DFT results

Calculations on a neutral Mo vacancy (next to 6 Mo, 3 Ni and 3 Ru) in Mo3Ru2Ni in P-6m2 (54-atom cell) with r2SCAN meta-GGA yield a density of states within about 0.4 eV of the Fermi energy of 0.893 states/eV per atom.
With rMS-RPBEl, we obtain for a neutral Nb-on-Ru antisite in Ta2NbWRu2 in Cmmm (24-atom cell) a density of states within about 0.4 eV of the Fermi energy of 0.518 states/eV per atom.